First-principles data

Formula & System & Method & AMSET peak σS² along the most favourable axis divided by σS² along the least favourable axis at equal n-type doping and 300 K & ZT at optimal n-type doping (T = 300 K, assumed κL) & Conduction-band deformation potential [eV] & Electronic dielectric constant supplied to AMSET & Static relative permittivity supplied to AMSET \\
\hline
cuprite red copper oxide & temperature: 300, carriers: electrons, doping: 19 & r²SCAN & 1.0 & 0.28 & 6.0 & 8.2 & 9.1 \\